According to rev-vdW-DF2, alpha-PtO2 (space group P-3m1, trigonal) has a cell length a of 3.151 Å, a unit-cell parameter c of 4.079 Å, a volumetric mass density of 10.75 g cm⁻³, a ⟨dNN⟩ of 2.047 Å and a mean separation ⟨d⟩ between platinum and its 6 closest neighbors of 2.047 Å. Measurements on it find a = 3.1, c = 4.14 Å and a density of 10.2 g/cm³.